{"compound": "AlMe2Cl adsorbed on α-cristobalite SiO2(101) with 4.9 OCH3 per nm²", "system": "0.61 intact molecules per nm²", "method": "ωB97M-V//r²SCAN+rVV10", "remark": "not checked against measurements; distant slab atoms move, so it may depend on the cell's size; counts from the monomer, though the vapour can be largely dimers; at best metastable, as a reacted form is lower in r2SCAN+rVV10", "adsorption energy (negative if bound) [eV]": -1.27}
{"compound": "pyrrole adsorbed on Mo(110), with half a layer of O in threefold hollows (2×1)", "system": "coverage 0.89 per nm², intact", "method": "rev-vdW-DF2", "remark": "not checked against measurements", "adsorption energy (negative if bound) [eV]": -0.89}